monoclinic Si3As4O12 (C2) by r2SCAN+rVV10 -> change of the mean refractive index with pressure 21.37 10⁻³ per GPa, largest stress-optic coefficient 27.6 per TPa, largest acousto-optic figure of merit for longitudinal sound 39.71 10⁻¹⁵ s³/kg, largest Brillouin figure n⁷p²/ρv 847.6 10⁻⁹ m² s/kg
Ti2SnC MAX phase(10-10) by DFT-PBEsol -> surface energy 1.73 J/m²